Computed values

HSE06 gives a Ga vacancy plus added H near the amorphous Al₂O₃/amorphous InGaZnO₄ interface (2.2 Å from interface 1 on the amorphous InGaZnO₄ side) (remark: one site in one model; includes a wider rearrangement of the stack; the passivant doesn't stay bonded at the defect; an unsure charge correction; not checked against measurements) a binding energy of H relative to interstitial H at 4.7 Å into the amorphous InGaZnO₄, positive for bound, EF at the a-InGaZnO₄ VBM of 0.14 eV.